DFT results

trigonal silver indium sulfide (P3m1), (11-20) facet, 8.2 Å film
functional: DFT (LDA)
remark: doubtful: it includes the strain energy of another functional's geometry
specific surface energy: 0.32 J m⁻²

monoclinic WTi5C6 (C2/m), (1 0 0) facet, 6.4 Å film
functional: DFT (r2SCAN)
specific surface energy: 1.79 J m⁻²

rhombohedral BaPbS2 (R-3m), (11-20) facet, 4.3 Å film
functional: DFT (PBEsol)
specific surface energy: 0.35 J m⁻²

monoclinic AgCu2Al3 (P2/m), (1 1 0) facet, 7.1 Å film
functional: DFT (PBEsol)
specific surface energy: 0.85 J m⁻²

trigonal MnVBi2 (P-3m1), (11-20) facet, 6.3 Å film
functional: DFT (PBE)
specific surface energy: 0.86 J m⁻²

Ta2CSe (Imm2), (010) surface, 6.4 Å film
functional: PET-OMat-S (machine-learned potential)
specific surface energy: 1.18 J m⁻²

akimotoite (magnesium metasilicate), (0001) facet, 9.2 Å film
functional: PBE+D3
remark: doubtful: it includes the strain energy of another functional's geometry
specific surface energy: 1.37 J m⁻²

orthorhombic RbO (Immm), (1 0 0) facet, 8.3 Å film
functional: DFT (r2SCAN)
specific surface energy: 0.45 J m⁻²